{"formula": "α-cristobalite SiO2(101) with 4.9 single silanols per nm²", "case": "band of the symmetric Si-C stretch of CH3 bonded to Si (mixed with the symmetric Si-O stretch of O bonded to two Si; one mode per cell) at the reacting site before the step O-SiMe3* + AlMe3 → O-AlMe2* + SiMe4 (earlier: SiMe3(NMe2) binds at O-H and loses NMe2 as HNMe2), 1.6 nm² cell", "xc": "r²SCAN+rVV10", "remark": "less sure, as it couples to atoms that were held", "band composition (share of the assigned motion) [%]": 72}